DFT results

WC gives ZrSiC2 [R3m] (+0.75% uniaxial strain along [0001]) a strain energy E<sub>s</sub> of 0.645 meV atom⁻¹ and a σ<sub>uniaxial</sub> (tensile > 0) of 2.302 GPa.
BLYP predicts that In<sub>7</sub>AlP<sub>6</sub>Sb<sub>2</sub> [Pm] has a mean atomic volume of 30.0 Å³/atom.
DFT (PBEsol) predicts that Ti<sub>2</sub>SnO<sub>6</sub> [C2] (remark: doubtful) has a harmonic average of the effective mass of holes over crystal directions of 4.683 m0.
PET-OMat-S (machine-learned potential) predicts that NbMoCo<sub>6</sub> [P-6m2] (remark: without LO-TO splitting) has a top zone-centre optical mode of 283 cm⁻¹.
PET-OMat-S (machine-learned potential) gives V<sub>3</sub>As<sub>2</sub>Se<sub>3</sub> [P-62m] (remark: not the ground state) a lowest zone-centre optic mode frequency (negative when imaginary) of 49.53 cm⁻¹.
DFT (PBE) predicts that Na2CoSnO4 [C2/m] (+1% biaxial strain in the (001) plane) has a largest atomic spin magnetic moment of 2.499 μ_B, a strain energy E<sub>s</sub> of 1.400 meV atom⁻¹ and an average in-plane stress (σ<sub>xx</sub> + σ<sub>yy</sub>)/2 (tensile > 0) of 1.855 GPa.
DFT (PBE) gives a 2D sheet of SnZrS<sub>4</sub> an ionization potential of 6.66 eV.
r2SCAN meta-GGA gives Ba<sub>2</sub>OsAlSe<sub>6</sub> [Fm-3m] a density of 6.366 g/cm³, an average nearest-neighbour interatomic distance of 2.710 angstrom, a lattice parameter a of 10.03 angstrom and a ⟨d<sub>NN</sub>⟩ (Se site, 2-fold coordination) of 2.506 angstrom.
DFT (PBEsol) gives In<sub>3</sub>Ga<sub>2</sub>AsSb<sub>4</sub> [R3m] (-2.4% equibiaxial strain in (0001)) a lattice parameter a of 4.334 angstrom, a unit-cell parameter c of 55.34 angstrom, a density of 5.788 g/cm³, an average nearest-neighbour interatomic distance of 2.662 angstrom, a smallest first-neighbour distance of gallium of 2.593 angstrom and a longest Ga bond length in the first coordination shell of 2.651 angstrom.
DFT (PBE) predicts that Ba<sub>2</sub>HfTiSe<sub>6</sub> [Pmm2] has an E<sub>form</sub> of -1.49 eV per atom.
PET-OMat-S+D3(BJ) (machine-learned potential) gives WMo3S6Se2 [P-6m2] a G<sub>H</sub> of 37.61 GPa, an E<sub>VRH</sub> of 93.25 GPa, an elastic stiffness c11 of 208.6 GPa, an elastic stiffness c12 of 53.06 GPa, an elastic stiffness c13 of 14.09 GPa and an elastic stiffness c33 of 62.08 GPa.
DFT (PBEsol) gives Ga<sub>7</sub>AlP<sub>3</sub>As<sub>5</sub> [Cm] a harmonic average of the effective mass of holes over crystal directions of 0.148 m0.
DFT (PBEsol) gives YAlN2 [I41/amd] a calculated minimum direct band gap of 1.037 eV.
DFT (PBEsol) gives hexagonal Ni<sub>2</sub>In [P6<sub>3</sub>/mmc] an E<sub>form</sub> of -0.05 eV per atom.
HSEsol predicts that PbGe<sub>2</sub>SiO<sub>8</sub> [C2] (+1% uniaxial deformation along [100]) has a calculated minimum direct band gap of 3.179 eV.
DFT (PBE) gives beta-tin Si [I41/amd] (+4.5% uniaxial strain along [110]) a DOS within ~0.2 eV of E<sub>F</sub> of 0.359 states/eV per atom, a ⟨v<sub>F</sub>⟩ of 12.91 10⁵ m/s, a strain energy E<sub>s</sub> of 15.68 meV atom⁻¹ and a σ<sub>uniaxial</sub> (tensile > 0) of 6.441 GPa.
rVV10 predicts that SnCdS<sub>2</sub> [P4/mmm] has a compression modulus of 61 GPa.
optB88-vdW gives MoCrO<sub>6</sub> [Amm2] a harmonic average of the effective mass of holes over crystal directions of 1.523 m0.
DFT (PBEsol) predicts that W<sub>2</sub>Ru<sub>2</sub>GeSi<sub>7</sub> [Pm] has a DOS within ~0.4 eV of E<sub>F</sub> of 0.239 states/eV per atom.
DFT (PBEsol) gives manganese aluminum [Pm-3m] a mean atomic volume of 12.4 Å³/atom.
DFT-LDA gives ZnCdHg<sub>2</sub>S<sub>2</sub>Te<sub>2</sub> [P3m1] (+2% equibiaxial strain in (0001)) a perpendicular strain ε<sub>⊥</sub> along the (0001) normal of -1.512 %.
PBE+U predicts that KCo2SnF9 [C2/c] has a lattice parameter a of 7.419 angstrom, a lattice parameter b of 12.82 angstrom, a unit-cell parameter c of 7.867 angstrom and a conventional unit-cell parameter β of 95.80 °.
PBE0 gives barium ditelluride [I4/mcm] (under biaxial strain of +2% in the (001) plane, other dimensions fixed) a calculated E<sub>g</sub> of 1.69 eV.
Experimentally, Cu (ccp, Fm-3m) has a density of 8.94 g/cm³ (293 K). r2SCAN meta-GGA gives copper [I4/mmm] a density of 9.158 g/cm³, an average nearest-neighbour interatomic distance of 2.467 angstrom, a lattice parameter a of 2.911 angstrom, a unit-cell parameter c of 2.720 angstrom and a min. NN distance for Cu of 2.467 angstrom.
DFT-LDA predicts that rock-salt neodymium monotelluride has a net magnetic moment μ of 1.93 Bohr magnetons per atom.
DFT-LDA predicts that Mg<sub>7</sub>V [I4/mmm] (+2.4% equibiaxial strain in (110)) has a DOS within ~0.4 eV of E<sub>F</sub> of 0.521 states/eV per atom and a largest atomic spin magnetic moment of 3.347 μ_B.
r2SCAN meta-GGA gives ScAgOS [I-4m2] a calculated minimum direct band gap of 1.312 eV.
DFT (PBE) predicts that HfSiC<sub>2</sub> [P3m1] has an elastic stiffness c13 of 97.66 GPa, an elastic stiffness c33 of 360.9 GPa, an elastic stiffness c44 of 15.67 GPa and a ν<sub>VRH</sub> of 0.361.
PET-MAD-S 1.6 (machine-learned potential) gives SnSiC<sub>2</sub> [P3m1] (fixed PbSiC<sub>2</sub> cell) a lowest zone-centre optic mode frequency (negative when imaginary) of 88.07 cm⁻¹.
DFT (PBE) gives scandium tantalate [P2<sub>1</sub>] (+1% uniaxial deformation along [100]) (remark: doubtful) an electron band mass of 2.75 m0.
DFT (PBEsol) gives GaAlAsSb [P3m1] (remark: doubtful: the gap is so narrow that the bands may be crossed or inverted) a calculated E<sub>g</sub> of 0.13 eV.
DFT (PBE) predicts that FePdB [Ima2] (remark: doubtful: it includes the strain energy of another functional's geometry) has an E<sub>form</sub> of -0.03 eV per atom.